1. Rb2CaZn2Se4 (space group C2/m): SevenNet-0 (machine-learned potential) bulk modulus 22 GPa